Calculated properties

Task: estimate the PBE result for LiHgSi₁₂ [P6/mmm, no. 191].
Answer: lowest optical phonon at the zone centre (negative if imaginary) -162.3 cm⁻¹

Q: What does PBE give for Be₂Cr [P6₃/mmc, no. 194] (-0.8% (10-10) biaxial strain) (remark: doubtful)?
A: The density of states within about 0.4 eV of the Fermi level is 0.374 states/eV per atom, the energy relative to the unstrained cell is 1.854 meV/atom and the mean in-plane stress, positive in tension is -3.669 GPa.